Crystal & System & Theory & Remark & Result \\
\hline
O₃ adsorbate on a clean InAs(110) substrate & coverage 0.64 per nm², reacted: split into O2 (on As and In) and O (on As and In), 1 O-O bond opened & HSE06-D3//r2SCAN+rVV10 & the same calculation in r2SCAN+rVV10 missed its lab check; other products may be lower & energy change on reactive adsorption of the gas-phase molecule (negative if exothermic) -4.29 eV \\
gas-phase ligand-exchange reaction MoH₂(O)Cl₂ + SiH₄ → MoH₃(O)Cl + SiH₃Cl & - & CCSD(T)//ωB97X-D3(BJ) & not checked against measurements & enthalpy change from reactants to products at 298 K 1.1 kJ/mol \\
clean GaP(001)-2×4 with mixed dimers & reaction Zn(C2H5)2(g) → ZnC2H5* + C2H5* (dissociative adsorption; ZnC2H5 goes to the P atom and C2H5 to the Ga atom) at the two atoms of one dimer (bare Ga and bare P), 2.36 nm² cell & rev-vdW-DF2//r2SCAN+rVV10 & not checked against measurements & E(pre-reaction complex) − E(surface) − E(gas-phase reactant) -0.61 eV; relative energy of the product (non-interacting reactants taken as zero) -1.42 eV \\
amorphous Ga-Zn-O with Ga:Zn = 1:1 & Zn atom (bonded to 4 O; 3.69 Å from the defect) at an O vacancy (charge 0; the missing O was bonded to 2 Ga and 1 Zn; nearest metals Ga at 1.2 Å, Ga at 1.7 Å, Zn at 2.7 Å, Ga at 3.1 Å and Zn at 3.3 Å) & r²SCAN & not checked against measurements; a learned potential made the glass; with the core hole its sign may differ & initial-state zinc 1s core-electron binding energy minus its mean value in the film without defects 0.21 eV; ΔE_B(Zn 1s, initial state) with respect to the same site in the defect-free cell -0.11 eV \\